Computed values

Q: What does r2SCAN meta-GGA give for Sc2AgSn [Fm-3m] (on the lattice of Y2AgSn)?
A: The density of states N(E) averaged over approximately E_F ± 0.2 eV is 1.145 states/eV per atom and the mean Fermi velocity ⟨v_F⟩ is 2.005 10⁵ m/s.